Within r²SCAN+rVV10, an Al-on-Fe substitution (next to 2 Co, 4 Fe, 2 Ni and 4 Pt) in Ni3Pt4Co3Fe6 (space group Cmmm) (1 in 12) is found to have an electronic density of states near the Fermi level (within about 0.4 eV) of 0.554 states/eV per atom, a spin polarization around the Fermi energy of -56.87 %, a total spin magnetic moment of the cell of 52 μB and a max. atomic spin moment m_s of 3.215 μB.

Within DFT-HSE06, SnHgCu2SeTe3 (space group Cm) is found to have an electronic density of states near the Fermi level (within about 0.4 eV) of 0.037 states/eV per atom.

PtScMg (space group Pnma) was studied in HISS, where its electronic density of states near the Fermi level (within about 0.4 eV) equals 0.434 states/eV per atom.

A neutral In monovacancy in InAgAu (space group I4mm) (27-atom cell) was studied in DFT-HSE06, where its electronic density of states near the Fermi level (within about 0.4 eV) equals 0.281 states/eV per atom.

Within v2-sregTM, a Bi-on-Ta substitution in SnTa3 (space group Pm-3n) (1 in 24) is found to have an electronic density of states near the Fermi level (within about 0.4 eV) of 0.767 states/eV per atom.

A Zn-on-Al substitution in CsCl-type nickel monoaluminide (6.25% Zn) was studied in DFT-r2SCAN, where its electronic density of states near the Fermi level (within about 0.4 eV) equals 0.442 states/eV per atom.

In2Ni4LaCa (space group Pmm2) was studied in DFT-r2SCAN, where its electronic density of states near the Fermi level (within about 0.4 eV) equals 0.709 states/eV per atom.

Within DFT-HSE06, neutral antisite Ti on the W sublattice (site 1 of 3) in W5Ta6Ti (space group Immm) (24-atom cell) is found to have an electronic density of states near the Fermi level (within about 0.4 eV) of 0.754 states/eV per atom.

Within DFT-PBEsol, Al9MoNbTa (space group Cm) is found to have an electronic density of states near the Fermi level (within about 0.4 eV) of 0.273 states/eV per atom, a spin polarization around the Fermi energy of 10.20 % and a max. atomic spin moment m_s of 0.328 μB.

Mo2Ti5C7 (space group R-3m) was studied in DFT-HSE06, where its electronic density of states near the Fermi level (within about 0.4 eV) equals 0.198 states/eV per atom.

Mg2CoRhSi (space group Pmc21) was studied in DFT-HSE06, where its electronic density of states near the Fermi level (within about 0.4 eV) equals 0.326 states/eV per atom.

A neutral N interstitial in CaY2SnN (space group P4/mmm) (30-atom cell) was studied in DFT-PBEsol, where its electronic density of states near the Fermi level (within about 0.4 eV) equals 0.367 states/eV per atom.

Within DFT-PBEsol, Sb substituting for Si (site 2 of 2) in Ti5Si4 (space group P41212) (1 in 16) is found to have an electronic density of states near the Fermi level (within about 0.4 eV) of 0.605 states/eV per atom.

Ti2NbSn (space group Ama2) was studied in r²SCAN-L, where its electronic density of states near the Fermi level (within about 0.4 eV) equals 1.358 states/eV per atom.

Neutral antisite Sc on the Sn sublattice in Sn2Sc6O (space group P-3m1) (27-atom cell) was studied in DFT-r2SCAN, where its electronic density of states near the Fermi level (within about 0.4 eV) equals 0.998 states/eV per atom.

Within vdW-DF2, a Si-on-Ga substitution (4-fold site) in Ga3Ir4TaCa2 (space group C222) (1 in 9) is found to have an electronic density of states near the Fermi level (within about 0.4 eV) of 0.552 states/eV per atom.

Sn substituting for Al in HfRuCoAl (space group F-43m) (1 in 8) was studied in DFT (LDA), where its electronic density of states near the Fermi level (within about 0.4 eV) equals 0.391 states/eV per atom.

Within BLYP, Hg substituting for Al in CoAlF6 (space group R-3) (1 in 4) is found to have an electronic density of states near the Fermi level (within about 0.4 eV) of 0.462 states/eV per atom, a spin polarization around the Fermi energy of -68.86 % and a max. atomic spin moment m_s of 3.187 μB.

WNbTa2S8 (space group Pmm2) was studied in optB88-vdW, where its electronic density of states near the Fermi level (within about 0.4 eV) equals 0.551 states/eV per atom.

Within DFT-r2SCAN, an Ir-on-Pt substitution (next to 6 Al and 3 Zr) in AlPtZr (space group P-62c) (1 in 12) is found to have an electronic density of states near the Fermi level (within about 0.4 eV) of 0.467 states/eV per atom.

Within DFT-HSE06, a neutral Sr monovacancy in Sn2NiSrGe (space group I4mm) (25-atom cell) is found to have an electronic density of states near the Fermi level (within about 0.4 eV) of 0.326 states/eV per atom.

Within DFT-PBEsol, a Hf-on-Ti substitution (site 1 of 2) in D024 Pd3Ti (1 in 12) is found to have an electronic density of states near the Fermi level (within about 0.4 eV) of 0.473 states/eV per atom.

Au18Pt2Pd13 (space group C2) (far pair) was studied in DFT-PBEsol, where its electronic density of states near the Fermi level (within about 0.4 eV) equals 0.795 states/eV per atom and its energy of the pair relative to the two isolated defects equals 0.050 eV.

WNb3S8 (space group Cm) was studied in GFN1-xTB (tight binding), where its electronic density of states near the Fermi level (within about 0.4 eV) equals 0.750 states/eV per atom.